We ran DD-r2SCAN on the point defect In(Zr) in monoclinic zirconia (net spin 2 μB at charge +1 and 1 μB at charge 0) (remark: the same atoms are lower as another defect; such values missed their lab check) and found that its effective phonon energy (charge +1, along the +1/0 configuration coordinate) is 33 meV, its relaxation energy (charge 0, from the geometry of charge +1) is 1.24 eV, its Huang Rhys factor (charge 0, from the geometry of charge +1) is 31, its effective phonon energy (charge 0, along the +1/0 configuration coordinate) is 35 meV and its emission width at 0 K (electron capture at charge +1) is 0.54 eV. When an O atom (neighbours Zn at 2.08 Å (which has 4 O), In at 2.16 Å (5 O), In at 2.17 Å (3 O), In at 2.28 Å (6 O); 3.81 Å from the defect) at an O vacancy holding one H (charge -1; as H on metal; the missing O was bonded to 2 In, 1 Ga and 1 Zn; nearest metals Zn at 1.8 Å, Ga at 1.9 Å, In at 2.0 Å, In at 2.6 Å and In at 3.8 Å) in reduced-density amorphous InGaZnO4 (ρ = 5.24 g cm⁻³) is calculated with LAK ΔSCF on r2SCAN geometries (remark: not checked against measurements; a learned potential made the glass; it may ionize in a larger cell; metals trap two of the electrons, and in HSE06 such forms are almost never as stable as charge +1; without the cell's charged background, about 0.2 eV higher per unit of positive charge), the core-level O 1s binding-energy shift (relative to its element's mean in the defect-free film) is -0.87 eV. When pyridine adsorbed on dried amorphous SiO2, with strained, exposed Si and 1.4 free OH per nm² (coverage 0.69 per nm², intact) is calculated with r2SCAN+rVV10 (remark: this method missed its lab check; one small patch, and a learned potential made the glass; the surface is metastable, as it has a lower form), the adsorption energy (negative if bound) is -1.85 eV. When the point defect Pt(Si) in beta-silicon nitride (charge +1, spin 1/2, about Cs symmetry, nucleus: N with 2 Si at 1.72 to 1.74 Å and 1 Pt at 1.96 Å, 1.96 Å from the atom with the most spin, mean of 2 alike) is calculated with HSE06, the principal ¹⁴N hyperfine value (smallest in size) is -3.06 MHz, the principal ¹⁴N hyperfine value (middle in size) is -6.35 MHz, the principal ¹⁴N hyperfine value (largest in size) is 20.6 MHz and the core-polarization part of the isotropic ¹⁴N hyperfine coupling is -7.14 MHz. When CHF3 adsorbed on Si0.5Ge0.5(100)-(2×1), with one H on each dimer atom (coverage 0.82 per nm², intact) is calculated with r2SCAN+rVV10 (remark: one random arrangement of the alloy), the shortest nonbonded distance from adsorbate F to surface Ge is 3.38 Å, the largest change in C-F bond length on adsorption is 0.007 Å and the largest change in C-H bond length on adsorption is 0.000 Å. We ran optB88-vdW//rev-vdW-DF2 on SiH3F* → SiH3* + F* on Ru(0001) (remark: the same calculation in rev-vdW-DF2 missed its lab check; it probably has a faster way to split; only an estimate, as no saddle converged; a reactant or product has no intact minimum) and found that its energy of the transition state relative to the gas-phase reactant is -1.20 eV. We ran RPBE on the (214) twin boundary in C11b MoSi2 (remark: not checked against measurements) and found that its work of separation is 2.64 J/m². When the reaction Ru(PhEt)(Et-chd) → Ru(PhEt)* + Et-chd (Ru(PhEt)(Et-chd) = (1-ethyl-1,4-cyclohexadiene)(ethylbenzene)ruthenium) on amorphous HfO2 with 6.7×10¹⁴ OH/cm² (1.19 nm² cell) is calculated with optB88-vdW//r2SCAN+rVV10 (remark: r2SCAN+rVV10 missed its lab check on barriers; a higher saddle may lie on the way; a lower path may exist; a structure isn't fully relaxed; one patch of a glass that a learned potential made; the saddle may be that of another motion), the transition-state energy (relative to the separated reactants) is 0.93 eV. We ran DLPNO-CCSD(T)/CBS//B3LYP-D4 plus ωB97M-V/SMD solvation on the aqueous cleavage of the Si-C bond of Si(OSiH3)3-CH3 (a cluster model of a low-k organosilicate) by F⁻ (3 further explicit waters, etchant at 1 mol/L, associative path) (remark: this method missed its lab check) and found that its Gibbs energy of the reactant complex relative to the separated reactants (25 °C) is 47.3 kJ/mol, its Gibbs energy of the first transition state relative to the separated reactants (Si-F forms, 25 °C) is 64.1 kJ/mol, its Gibbs energy of the intermediate relative to the separated reactants (adduct, 25 °C) is 53.1 kJ/mol, its Gibbs energy of the second transition state relative to the separated reactants (Si-O forms, Si-C breaks and H transfer, 25 °C) is 202.9 kJ/mol and its Gibbs energy of the product complex relative to the separated reactants (25 °C) is -56.4 kJ/mol. We ran r2SCAN+rVV10 on the etch step (*Si)(*SiH)SiCl2 + HCl(g) → (*Si)SiCl3 + *SiH2 (HCl breaking the Si-Si chain bond; once the site has reacted with 1 HCl) on Si(110), with one H on each top Si atom (1.25 nm² cell) (remark: not checked against measurements) and found that its adsorption energy before reaction (negative if bound) is -0.20 eV and its reaction energy (from the separated reactants to the product) is 0.38 eV. When the gas-phase reaction Ge(NMe2)2(OiPr)2 → Ge(NMe2)(OiPr)2 + NMe2 is calculated with a collision-limit estimate on PBE0-D3(BJ) (remark: not checked against measurements), the log10 of an upper bound on the high-pressure rate constant in s⁻¹ (200 °C) is -11.7, the log10 of an upper bound on the high-pressure rate constant in s⁻¹ (300 °C) is -6.0 and the log10 of an upper bound on the high-pressure rate constant in s⁻¹ (400 °C) is -2.0. When CdTe (cadmium telluride) [F-43m, No. 216] (in tension along [110], other stresses relaxed) is calculated with PBEsol, the true tensile stress (at 25% tensile strain) is 4.58 GPa. We ran G0W0 from r2SCAN + r2SCAN relaxation energies on the point defect W(i) in alpha-alumina (remark: a lower state may be missing; spin-orbit coupling matters here, and is left out; less sure for a partly filled d or f shell; an unsure finite-size correction; the host's gap may be too narrow; the guest may have taken a host atom's site; not converged with the cell's size; not checked against measurements) and found that its transition level above valence band (+6/+5) is 1.82 eV. When a (-111)-oriented surface of Ga2O3 (gallium oxide) [C2/m, No. 12] (β-gallia-type structure, axes b < c < a, β = 104°, 16.1 Å slab, relaxed in the 1×1 cell, cut between atomic planes 0.30 Å apart, with O outermost on both sides, for the Ga atom 0.82 Å below the outermost atom) is calculated with r2SCAN, the outward displacement from the bulk site is -0.16 Å, the lateral displacement from the bulk site is 0.35 Å, the Bader charge is 1.82 e and the shortest Ga-O distance is 1.736 Å. We ran rev-vdW-DF2 on HI adsorbed on Mo(111) and found that its zero-point energy change on adsorption is 0.01 eV, its net Bader charge on the adsorbate is -0.15 e, its work function change on adsorption (one adsorbate per 1.2 nm²) is -0.27 eV and its highest harmonic wavenumber of the adsorbate is 1471 cm-1. When the gas-phase reaction BHCl2 → BCl + HCl is calculated with RPBE//PBE0-D3(BJ) (remark: not checked against measurements), the reaction enthalpy at 298 K is 332.6 kJ/mol. When the Σ85 (760)[001] symmetric tilt grain boundary in fcc Cu is calculated with PBEsol + Landauer transport (remark: the same calculation in r2SCAN missed its lab check; a lower structure may exist; may depend on the cell's size), the specific resistance is 0.0453 fΩ m², the mean electron reflection probability is 5.04 % and the Landauer conductance per area is 1.114 ×10¹⁵ S/m². When the gas-phase conversion of RuF5 to Ru(SiH3)F4 via silylation by SiH4 with release of HF is calculated with PW6B95-D3(BJ)//ωB97X-D3(BJ) (remark: not checked against measurements; spin-contaminated; a species has a lower, rearranged form; a species is a high-lying doublet, not what would really form), the reaction enthalpy at 298 K is -117.7 kJ/mol. When the Σ3 (110)/(114)[1-10] asymmetric tilt grain boundary in bcc Nb is calculated with LAK + Landauer transport (remark: the same calculation in r2SCAN missed its lab check), the specific resistance is 0.574 fΩ m², the mean electron reflection probability (incident from the (110) grain) is 50.8 %, the mean electron reflection probability (incident from the (114) grain) is 52.6 % and the Landauer conductance per area is 0.9016 ×10¹⁵ S/m². When gaseous MoBr⁻ (anion of: molybdenum monobromide) is calculated with ωB97M-V//ωB97X-D3(BJ), the ground-state spin multiplicity is 7. We ran r2SCAN+rVV10 with HSE06 band edges on the point defect Na(Mo) in 2H-molybdenum disulfide (in the growth that favours it most, with chemical potentials relative to the elements of -1.89 eV for Na and -2.72 eV for Mo) (remark: a lower state may be missing; not checked against measurements) and found that its formation energy with Fermi level at valence band top (charge -2) is 5.91 eV. When the reaction C2H5O* → C2H5* + O* at a full inhibitor layer of ethanol (bound by EtOH → C2H5O* + ½ H2; 6.7 per nm²) on bare tungsten(110) (1.48 nm² cell) is calculated with transition-state theory on rev-vdW-DF2//r2SCAN+rVV10 (remark: r2SCAN+rVV10 missed its lab check on layers' densities and losses; a lower path may exist; the products may lie far above their lowest places), the log10 of the reverse rate constant in s⁻¹ (250 °C) is -4.8. When the bound Br–vacancy pair, with the vacancy on the Al site, in NiAl (nickel monoaluminide) [Pm-3m, No. 221] (Br next to 8 Ni and 6 Al) is calculated with r2SCAN, the vibrational energy ħω of Br in the fixed host (lowest of three modes) is 12 meV, the vibrational energy ħω of Br in the fixed host (middle of three modes) is 12 meV and the vibrational energy ħω of Br in the fixed host (highest of three modes) is 12 meV. When the argon–titanium neutral-atom pair in isolation (lowest electronic state found, head-on collision, by centre-of-mass energy) is calculated with scalar-relativistic PBE0 (remark: not checked against measurements), the distance of closest approach (at 1000 eV) is 0.4736 Å and the distance of closest approach (at 3000 eV) is 0.3103 Å. We ran DD-PBE0 on HSE06 geometries on the C(Si)-V(Si) complex in 4H-silicon carbide (4H polytype, charge -1, spin 3/2, on the hexagonal site of Si and the quasi-cubic site of Si, about Cs symmetry, nucleus: C with 3 Si at 1.83 Å, 3.63 Å from the atom with the most spin) and found that its isotropic ¹³C hyperfine coupling a is 43.3 MHz, its axial ¹³C hyperfine coupling b (A∥ = a + 2b) is 15.3 MHz and its net spin on the atom (in its Voronoi cell) is 0.528 electrons. When rock salt GaN with Mg on 25% of the cation sites and Hf on 25% of the cation sites (stress-free, one quasi-random Ga24Mg12Hf12N48 cell) is calculated with r2SCAN+rVV10, the effective coordination number of Ga is 5.8, the mean bond length of Ga is 2.135 Å, the effective coordination number of Hf is 5.9, the mean bond length of Hf is 2.175 Å, the effective coordination number of Mg is 5.9 and the mean bond length of Mg is 2.212 Å. When LaRu2Al2B [P4/mmm, No. 123] (r2SCAN structure) is calculated with r2SCAN + SOC + Boltzmann transport with a constant mean free path (remark: not checked against measurements), the transverse orbital magnetoresistance Δρ/ρ (averaged over three axes, with field times mean free path at 100 T nm) is 1.5 %, the transverse orbital magnetoresistance Δρ/ρ (averaged over three axes, with field times mean free path at 1000 T nm) is 58 %, the longitudinal orbital magnetoresistance Δρ/ρ (averaged over three axes, with field times mean free path at 100 T nm) is 0.45 % and the longitudinal orbital magnetoresistance Δρ/ρ (averaged over three axes, with field times mean free path at 1000 T nm) is 13 %. When a Zn atom (bonded to 4 O; 2.49 Å from the defect) at interstitial H (charge -1; as a hydroxyl; nearest metals Zn at 2.3 Å, Zn at 2.3 Å, Zn at 2.4 Å, Zn at 2.5 Å and Zn at 2.7 Å) in indium zinc oxide (amorphous, 1 In per 3 Zn) is calculated with r2SCAN (remark: such values missed their lab check; a learned potential made the glass; it may ionize in a larger cell; metals trap two of the electrons, and in HSE06 such forms are almost never as stable as charge +1; includes a lasting rearrangement of the glass), the quadrupole coupling C_Q of ⁶⁷Zn is 13.2 MHz and the field-gradient asymmetry η is 0.68. We ran HSE06 on r2SCAN geometries on an O atom (bonded to 2 Ga and 1 Zn; 3.14 Å from the defect) at an O vacancy (charge +2; the missing O was bonded to 2 Ga and 2 Zn; nearest metals Ga at 2.5 Å, Zn at 2.6 Å, Zn at 3.0 Å, Ga at 3.1 Å and Zn at 3.1 Å) in amorphous Ga-Zn oxide (Ga:Zn = 1:1) (remark: such values missed their lab check; a learned potential made the glass) and found that its quadrupole coupling C_Q of ¹⁷O is 5.01 MHz. We ran optB88-vdW//rev-vdW-DF2 on adsorbed Ti(CH3)Br3 on Al-terminated Al3Ti(110) (remark: the same calculation in rev-vdW-DF2 missed its lab check) and found that its formation energy (against Ti(s), HBr(g), CH4(g) and H2(g)) is -5.46 eV. When the point defect Cu(Zn) in ZnO (zinc oxide) (in its lowest form at each charge) is calculated with DD-r2SCAN (remark: not checked against measurements), the lowest principal value of the elastic dipole (positive if it expands the crystal) (charge 0) is -1.0 eV, the middle principal value of the elastic dipole (positive if it expands the crystal) (charge 0) is 0.4 eV and the highest principal value of the elastic dipole (positive if it expands the crystal) (charge 0) is 0.4 eV. We ran ωB97M-V//ωB97X-D3(BJ) on the gas-phase silylation MoHCp(CO)3 + SiH4 → Mo(SiH3)Cp(CO)3 + H2 (remark: not checked against measurements) and found that its reaction enthalpy at 298 K is -25.5 kJ/mol, its Gibbs energy of reaction at 100 °C and 1 bar is -13.3 kJ/mol, its Gibbs energy of reaction at 200 °C and 1 bar is -10.4 kJ/mol, its Gibbs energy of reaction at 300 °C and 1 bar is -7.9 kJ/mol and its Gibbs energy of reaction at 400 °C and 1 bar is -5.6 kJ/mol.